Simulation summary

| crystal | symmetry | theory | formation enthalpy [eV per atom] |
|---|---|---|---|
| Sc₆OsTe₂ | P6̄2m | r²SCAN+rVV10 | -0.79 |
| K₃CuO | Pm3̄m | DFT-r2SCAN | -0.46 |
| PdAsSe | Pbcn | r²SCAN+rVV10 | -0.34 |
| BiNiO₃ | R3 | r²SCAN+U | -1.18 |